According to r2SCAN, an O atom (bonded to 1 In and 2 Zn; 3.51 Å from the defect) at interstitial H (charge -1; as H on metal; nearest metals Zn at 1.7 Å, Zn at 1.7 Å, Zn at 2.4 Å, Zn at 2.5 Å and Zn at 3.0 Å) in amorphous InGaZnO$_{4}$ quenched at 270 K/ps (remark: such values missed their lab check; a learned potential made the glass; usually not the lowest form at this charge) has a ¹⁷O QCC (C_Q) of 4.91 MHz and a quadrupolar asymmetry parameter η$_{Q}$ of 0.38.
According to r2SCAN, an O atom (bonded to 2 In and 1 Ga; 2.84 Å from the defect) at interstitial H (charge -1; as H on metal; nearest metals In at 1.9 Å, In at 2.1 Å, In at 3.0 Å, Zn at 3.3 Å and Ga at 3.6 Å) in amorphous oxide with a metal composition of In:Ga:Zn = 4:2:3 (remark: such values missed their lab check; a learned potential made the glass; usually not the lowest form at this charge) has a ¹⁷O QCC (C_Q) of 6.07 MHz and a quadrupolar asymmetry parameter η$_{Q}$ of 0.49.